Computed values

[r2SCAN] vacancy on the Si site near the Al2O3-on-4H-SiC(0001) interface, Al2O3 on carbon-face (000-1) 4H-SiC, site in the SiC 4.0 Å away from interface 2, with 4 nearest-neighbour C (remark: one site in one model; a metastable level in HSE06; the defect moves or rebonds away from this site; includes a wider rearrangement of the stack; involves a charge that breaks a bond of the interface's own; not converged with the cell's size; the same calculation in HSE06 missed its lab check): transition level above valence band of 4H-SiC (+1/-3) = 1.01 eV